[DFT-r2SCAN] KVO2(HPO4) (Pbca, No. 61): ΔE_f = -2.3 eV per atom
[r2SCAN+rVV10] potassium barium bismuth oxide KBa4Bi3O (I4/mcm, No. 140): number of electrons in occupied 3p states per K atom = 6.0, centre of gravity of the occupied K 3p states with respect to the top of the valence band = -14.47 eV, number of electrons in occupied 5p states per Ba atom = 5.9, centre of gravity of the occupied Ba 5p states with respect to the top of the valence band = -13.26 eV, number of electrons in occupied 6s states per Bi atom = 1.8, centre of gravity of the occupied Bi 6s states with respect to the top of the valence band = -9.61 eV